the reaction HCN* → CH* + N* on Ru(10-15) by RPBE//rev-vdW-DF2 (remark: not checked against measurements) → reaction energy with each species adsorbed separately -0.49 eV